DFT results

* Hf2CSb (R-3m): DFT (r2SCAN) avg. Bader vol. (Hf) 13.6 Å³, avg. Bader vol. (C) 14.9 Å³, avg. Bader vol. (Sb) 28.4 Å³
* monoclinic barium iridium oxide Ba6IrO2 (C2/m): r2SCAN+rVV10 avg. Bader vol. (Ba) 50.2 Å³, avg. Bader vol. (Ir) 44.9 Å³, avg. Bader vol. (O) 21.1 Å³
* orthorhombic palladium copper boride Pd3Cu2B (Cmmm): DFT (r2SCAN) avg. Bader vol. (Pd) 15.4 Å³, avg. Bader vol. (Cu) 12.0 Å³, avg. Bader vol. (B) 6.2 Å³
* Y3PdZn3Ge2 (P-62m): DFT (r2SCAN) avg. Bader vol. (Y) 15.8 Å³, avg. Bader vol. (Pd) 23.5 Å³, avg. Bader vol. (Zn) 17.1 Å³, avg. Bader vol. (Ge) 26.9 Å³
* monoclinic K2Mo3As4O20 (C2/c): DFT (r2SCAN) avg. Bader vol. (K) 20.3 Å³, avg. Bader vol. (Mo) 9.2 Å³, avg. Bader vol. (As) 7.7 Å³, avg. Bader vol. (O) 16.3 Å³
* orthorhombic potassium protactinium selenide K2Pa2Se5 (Cmce): r2SCAN+rVV10 avg. Bader vol. (K) 21.4 Å³, avg. Bader vol. (Pa) 20.3 Å³, avg. Bader vol. (Se) 33.0 Å³
* monoclinic copper cadmium gallium sulfide CuCd2GaS4 (Cm): DFT (r2SCAN) avg. Bader vol. (Cu) 14.9 Å³, avg. Bader vol. (Cd) 19.7 Å³, avg. Bader vol. (Ga) 13.6 Å³, avg. Bader vol. (S) 26.8 Å³
* cubic nickel gallium silicide NiGaSi (F-43m): DFT (r2SCAN) avg. Bader vol. (Ni) 13.5 Å³, avg. Bader vol. (Ga) 12.9 Å³, avg. Bader vol. (Si) 15.1 Å³